DFT results

F7PSi in P1, #1 by r²SCAN+rVV10 -> net magnetic moment 0.0 μB/atom
LaLuO7Ti2 in P2_1, #4 by r²SCAN+U -> net magnetic moment 0.0 μB/atom
CdScTe in P4/nmm, #129 by r²SCAN+rVV10 -> net magnetic moment 0.0 μB/atom
Ta2B in P42/mnm by r2SCAN -> net magnetic moment 0.0 μB/atom
SbAsS3 in Pnma by r²SCAN+rVV10 -> net magnetic moment 0.0 μB/atom
B4HgNbTi2 in P-6m2, #187 by PBEsol -> net magnetic moment 0.0 μB/atom
Ca4Te3Zn2 in P-3m1, #164 by vdW-DF-cx -> net magnetic moment 0.0 μB/atom
CoKMn2O6 in C2/m, #12 by r²SCAN+U (remark: the magnetic order is undecided) -> net magnetic moment 0.6 μB/atom
O24Ta4Ti7 in Pmmm, #47 by r²SCANh -> net magnetic moment 0.0 μB/atom
F3Mn3N in Pm-3m, #221 by r²SCAN+U -> net magnetic moment 0.0 μB/atom
In4Se3S in P63mc by r²SCAN+rVV10 -> net magnetic moment 0.0 μB/atom
WC-type NbN in P-6m2 by r2SCAN -> net magnetic moment 0.0 μB/atom
O15SnTi4V2 in C2/c, #15 by r²SCAN+U -> net magnetic moment 0.0 μB/atom
Tl2O (dithallium oxide) in Fd-3m, #227 by r2SCAN -> net magnetic moment 0.0 μB/atom
NbSe3Tl in P2_12_12_1, #19 by r²SCAN+rVV10 -> net magnetic moment 0.0 μB/atom
B8Os3V in P6_3/mmc, #194 by r2SCAN -> net magnetic moment 0.0 μB/atom
WRe4Al4 in I4/mmm by r2SCAN -> net magnetic moment 0.0 μB/atom
Ba2CrKNbO9Re in P6_3mc, #186 by r2SCAN (remark: the magnetic order is undecided) -> net magnetic moment 0.1 μB/atom
Hf4BiN2 in R-3m by HSE06+D3 (remark: the magnetic order is undecided) -> net magnetic moment 0.1 μB/atom
Cu3Li3S2Se in Cmcm, #63 by r²SCAN+rVV10 -> net magnetic moment 0.0 μB/atom
AlFe2NiTe2 in P6_3/mmc, #194 by r2SCAN -> net magnetic moment 0.0 μB/atom
wolframite-type ScNbO4 in P2/c by r2SCAN -> net magnetic moment 0.0 μB/atom
AsHf3Sb3Ta8Zr in Pmm2, #25 by r2SCAN -> net magnetic moment 0.0 μB/atom
CIn2N4Y7 in P-3m1, #164 by r2SCAN -> net magnetic moment 0.0 μB/atom
BaMgSn in P4/nmm, #129 by rev-vdW-DF2 -> net magnetic moment 0.0 μB/atom
CuGa2 in Fm-3m, #225 by r²SCAN+rVV10 -> net magnetic moment 0.0 μB/atom
ZnGeN2 (zinc germanium dinitride) in Pmc2_1, #26 by HSE06 -> net magnetic moment 0.0 μB/atom
InTe4Tl3 in I-42m, #121 by r²SCAN+rVV10 -> net magnetic moment 0.0 μB/atom
NTi3 in R-3c, #167 by r2SCAN -> net magnetic moment 0.0 μB/atom
AlBe4Pt in F-43m, #216 by r2SCAN -> net magnetic moment 0.0 μB/atom
BaGa2SiS6 in P1 by r2SCAN -> net magnetic moment 0.0 μB/atom
Cs2In2O3 in R32 by r²SCAN+rVV10 -> net magnetic moment 0.0 μB/atom